ωB97X-D3(BJ) gives gaseous CoCp(C2H4)2⁻ (doublet, anion of: (cyclopentadienyl)bis(ethylene)cobalt) a charge on the Co atom from Hirshfeld population analysis (HPA) of 0.08 e, a sum of Hirshfeld atomic charges over the C5H5 ligand of -0.46 e, a Hirshfeld charge on each ethylene ligand of -0.31 e, a Hirshfeld spin population on the Co atom of 1.42, a Hirshfeld ρ_spin(Cp) of 0.09 and a Hirshfeld spin population on each ethylene ligand of -0.26.
r2SCAN meta-GGA gives interstitial N at the coincidence interface of Si-terminated CoSi2(111) with Si-terminated 3C-SiC(111) (most stable interstitial site, one solute atom per 1.10 nm², matched at 9:13 surface cells, rotated by 13.9°, SiC strained by 1.5% and 1.5%) (remark: not checked against measurements; an idealized interface, with no sites tried inside the SiC) an E_segr vs interstitial solute in bulk CoSi2 (<0 = bound) of -2.27 eV.
r2SCAN meta-GGA gives Ru at an interstitial site in α-aluminium oxide (spin state with total moment 1 μB for defect charge +1 and 2 μB for defect charge 0) (remark: the spin is unsure; from an extrapolated curve; such barriers missed their lab check, and real ones can be far lower) a height of the crossing point above the initial-state minimum in the configuration coordinate diagram, electron capture at q = +1 of 0.01 eV.
rev-vdW-DF2 on r²SCAN+rVV10 geometries gives Ir (single atom) / free-standing pristine 1L 1H-WSe2 (remark: not checked against measurements) a through-plane migration barrier across the sheet from the deepest site of 1.47 eV.